Simulation summary

rVV10 run on Si5C (P2/m) finished: density of states within about 0.4 eV of the Fermi energy = 0.098 states/eV per atom
r²SCAN0 run on SrLaAsSe (R3m), P_Se, 1/7 substitution finished: highest spin moment of any atom = 0.089 μ_B
DFT-HSE06 run on MgCd₂Zn₂S₅ (Imm2), (100) surface plane, 7.9 Å thick finished: mean nearest-neighbour (NN) spacing = 2.376 angstrom, distance between the top and bottom atomic planes of the slab = 6.617 angstrom, minimum nearest-neighbour distance = 2.293 angstrom
DFT-PBEsol run on HfTi₂SiC₄ (P3m1) finished: cell volume per atom = 12.8 Å^3/atom
DFT-PBEsol run on Ti₂GeO₆ (P4₂/mnm), (001) surface plane, 8.8 Å thick finished: valence band maximum below the vacuum level = 6.47 eV
rVV10 run on NbW₃S₆Se₂ (Imm2), Mo_W (next to 6 S), 1/6 substitution finished: density of states within about 0.4 eV of the Fermi energy = 0.310 states/eV per atom
vdW-DF2 run on Cd₆HgSe₃Te₄ (Imm2), Sb_Te (site 1 of 4), 1/8 substitution finished: theoretical HOMO-LUMO gap = 0.000 eV
DFT-r2SCAN run on Rh₄Co (I4/m) finished: formation enthalpy = 0.03 eV per atom